Simulation summary

With r2SCAN molecular dynamics, we obtain for one impact of a neutral 25 eV He atom on Si(100)-(2×1) with H-saturated dimers (1 H on each dimer Si) (incident along the normal, on a line that passes 1.92 Å from Si 1.2 Å below the top and 0.14 Å from Si 2.5 Å below the top, slab at 0 K, depths below the host's highest atom, negative above it) (remark: the pseudopotentials make the closest collision's repulsion too low; one trajectory, not a mean) an E_kin of the slab at 0.4 fs of 0.00 eV, an E_kin of the slab at 2.2 fs of 0.00 eV, an E_kin of the slab at 4.1 fs of 0.00 eV, an E_kin of the slab at 6 fs of 0.00 eV, an E_kin of the slab at 7.9 fs of 0.00 eV and an E_kin of the slab at 9.9 fs of 0.02 eV.
Calculations on one impact of a neutral 15 eV He atom on clean W(100) surface (normally incident, aimed 1.86 Å from one top-layer W atom and 1.99 Å from another, substrate temperature 0 K, depths relative to the highest substrate atom, negative above it) with r2SCAN molecular dynamics (remark: one trajectory, not a mean) yield an E_kin of the slab at 17.4 fs of 0.29 eV, an E_kin of the slab at 20.8 fs of 0.49 eV, an E_kin of the slab at 22.8 fs of 0.75 eV, an E_kin of the slab at 30.5 fs of 1.97 eV, an E_kin of the slab at 41.7 fs of 2.69 eV and an E_kin of the slab at 50.5 fs of 1.97 eV.
With r2SCAN molecular dynamics, we obtain for one impact of a neutral 35 eV Ar atom on free sheet of graphene (incident along the normal, aimed at a point 0.1 Å from the middle of the widest gap between the top atoms, on a line that passes 1.32 Å from C at the top and 1.36 Å from C at the top, slab at 0 K, depths below the host's highest atom, negative above it) (remark: one trajectory, not a mean) an E_kin of the slab at 62.7 fs of 17.34 eV, an E_kin of the slab at 85.6 fs of 17.27 eV, an E_kin of the slab at 108.9 fs of 18.38 eV and an E_kin of the slab at 150.5 fs of 15.33 eV.
With r2SCAN molecular dynamics, we obtain for one impact of a neutral 4 eV Xe atom on clean Pt(111) surface (impact at 45° to the surface normal on a slab at 0 K, incoming line at perpendicular distances of 0.94 and 1.90 Å from two uppermost Pt atoms, depth positive below the highest host atom and negative above) (remark: the total energy wasn't well conserved; one trajectory, not a mean) an E_kin of the slab at 137.1 fs of 0.33 eV, an E_kin of the slab at 173.1 fs of 0.52 eV, an E_kin of the slab at 245.1 fs of 0.42 eV, an E_kin of the slab at 311.1 fs of 0.51 eV, an E_kin of the slab at 347.1 fs of 0.66 eV and an E_kin of the slab at 419.1 fs of 0.59 eV.